{"formula": "copper tantalum oxide Cu3Ta2O8", "sg": "#2", "xc": "AM05", "remark": "not the ground state", "net magnetic moment [μB per atom]": 0.13}
{"formula": "zirconium titanium tantalum germanide ZrTiTaGe2", "sg": "#65", "xc": "PET-OMat-S (machine-learned potential)", "formation energy [eV per atom]": -0.65}
{"formula": "Ir2Cu3Al3 intermetallic", "sg": "#156", "case": "(11-20) face, 6.2 Å thick film", "xc": "PBEsol", "density of states within about 0.2 eV of the Fermi level [states/eV per atom]": 0.423}
{"formula": "Au2Al intermetallic", "sg": "#62", "case": "(001) face, 17.7 Å thick film", "xc": "r2SCAN+SOC", "density of states within about 0.2 eV of the Fermi level [states/eV per atom]": 0.282}
{"formula": "calcium zinc copper germanide Ca2Zn11CuGe4", "sg": "#139", "xc": "r2SCAN", "formation energy [eV per atom]": -0.19}
{"formula": "NbSiSe", "sg": "P4/nmm", "case": "sheet, 1 layer", "xc": "r2SCAN", "remark": "doubtful: it includes the strain energy of another functional's geometry", "formation energy [eV per atom]": -0.74}
{"formula": "NbOBr2", "sg": "P-1", "xc": "r2SCAN+D3(BJ)", "mean electron effective mass [electron masses]": 0.84}
{"formula": "ordered Ga0.125Al0.875P0.375As0.625", "sg": "#6", "case": "neutral Al-site vacancy (V_Al) (site 6 of 7), supercell of 32 atoms", "xc": "HSE06", "calculated widest gap near the Fermi level [eV]": 1.433, "calculated gap between filled and empty levels [eV]": 0.000}
{"formula": "bismuth indium selenide BiInSe3", "sg": "#62", "case": "(001) face, 13.5 Å thick film", "xc": "r2SCAN", "electron affinity [eV]": 4.21}
{"formula": "Ni5GaSe8", "sg": "I-4m2", "xc": "LDA", "density of states within about 0.4 eV of the Fermi level [states/eV per atom]": 0.634}
{"formula": "ZrNbV4", "sg": "F-43m", "case": "Hf substituting for Zr, 1 in 4", "xc": "r2SCAN", "substitution energy [eV]": -0.18}
{"formula": "HfTiSnSe3S3", "sg": "#8", "xc": "HSE06+D3", "energy of mixing from HfTiSnS6 and HfTiSnSe6 in the Cm structure [meV/atom]": 14.69}
{"formula": "Nb3Al5 intermetallic", "sg": "#123", "case": "Pb at the Al position (Pb_Al) (next to 6 Al and 6 Nb), sublattice concentration 1/20", "xc": "r2SCAN", "density of states within about 0.4 eV of the Fermi level [states/eV per atom]": 0.433}
{"formula": "beta-zinc pyrovanadate", "sg": "#12", "case": "Co at the vanadium position (Co_V), 16.7% Co substitution", "xc": "PBEsol+DMFT", "largest lasting moment of a d shell in the paramagnet [μB]": 0.184, "largest instantaneous moment of a d shell [μB]": 1.452}
{"formula": "barium nickel phosphide BaNi3P2", "sg": "#12", "case": "(100) face, 13.2 Å thick film", "xc": "r2SCAN+rVV10", "surface energy [J/m²]": 1.40}
{"formula": "ScTi2Al4", "sg": "I4/mmm", "case": "neutral Sc interstitial, 28-atom cell", "xc": "HSE06", "density of states within about 0.4 eV of the Fermi level [states/eV per atom]": 0.533}
{"formula": "hafnium oxide Hf4O", "sg": "#15", "case": "Zr at the Hf position (Zr_Hf) (14-fold site), sublattice concentration 1/24", "xc": "HSE06", "density of states within about 0.4 eV of the Fermi level [states/eV per atom]": 0.405}
{"formula": "NaPbIrH6", "sg": "F-43m", "case": "Sb substituting for Pb, 1 in 4", "xc": "r2SCAN", "net spin moment of the cell [μB]": 1, "largest spin moment on one atom [μB]": 0.194}
{"formula": "V3Mo intermetallic", "sg": "#63", "case": "(001) face, 4.3 Å thick film", "xc": "HSE06", "work function [eV]": 4.68}
{"formula": "lanthanum cerium copper oxide LaCeCuO4", "sg": "#63", "xc": "MACE-MPA-0 (machine-learned potential)", "remark": "doubtful: the cell and its end members may not have kept one structure", "energy of mixing from La2CuO4 and Ce2CuO4 in the I4/mmm structure [meV/atom]": -43.85}
{"formula": "barium magnesium lanthanum oxide BaMgLa2O5", "sg": "#71", "case": "neutral O-site vacancy (V_O) (6-fold site), supercell of 45 atoms", "xc": "r2SCAN+D3(BJ)-ATM", "calculated widest gap near the Fermi level [eV]": 2.683, "calculated gap between filled and empty levels [eV]": 0.156}
{"formula": "rubidium hexaiodopalladate(IV)", "sg": "#87", "case": "(101) face, 19.0 Å thick film", "xc": "HSE06", "surface energy [J/m²]": 0.05}
{"formula": "Ta4Mo3WN4", "sg": "I4mm", "xc": "PET-OMat-S (machine-learned potential)", "bulk modulus [GPa]": 306}
{"formula": "Fe4PtPd2Ni3 intermetallic", "sg": "#99", "case": "(110) face, 5.5 Å thick film", "xc": "r2SCAN", "work function [eV]": 4.66}